{"formula": "bare Cu(111) vs. a-SiO2 (4.1 OH/nm²)", "case": "initial uptake of trichloro(cyclopentadienyl)hafnium after the inhibitor bis(dimethylamino)dimethylsilane (100 Pa; a full layer wherever it stays), P_prec = 10 Pa", "xc": "transition-state theory on optB88-vdW//r2SCAN+rVV10 (no better than guessing on published processes)", "remark": "r2SCAN+rVV10 missed its lab check on sticking probabilities; first steps on ideal surfaces, not a film's selectivity; one patch of a glass that a learned potential made; the limits are for a further step that takes 1 s or no time; the slab has a lower form; this approach missed its lab check on selectivity; uptake on SiO2 may be too high", "lower estimate of log10 of the relative uptake rate, Cu(111) vs. SiO2, at T = 150 °C": -0.1, "lower estimate of log10 of the relative uptake rate, Cu(111) vs. SiO2, at T = 250 °C": -2.2, "lower estimate of log10 of the relative uptake rate, Cu(111) vs. SiO2, at T = 350 °C": -3.6, "upper limit of the log10 uptake-rate ratio Cu(111)/SiO2 at 150 °C": 8.7, "upper limit of the log10 uptake-rate ratio Cu(111)/SiO2 at 250 °C": 8.1, "upper limit of the log10 uptake-rate ratio Cu(111)/SiO2 at 350 °C": 7.2}